{"compound": "(101) surface of α-cristobalite SiO₂ with a single-silanol density of 4.9 nm⁻²", "system": "surface O atom (bonded to Si, and to Al of the adsorbate; 0.3 Å below the adsorbate-free surface's top heavy atom) beside the adsorbed product of the step O-AlEt2* → O-Al(CH2CH2)* + C2H6 (earlier: AlEt3 monomer binds at O-H and loses Et as C2H6), adsorption density 0.61 nm⁻²", "method": "r²SCAN+rVV10", "remark": "the product may have lower forms", "bonded O–Si distance [angstrom]": 1.59, "substrate–adsorbate bond distance d(O–Al) [angstrom]": 1.71}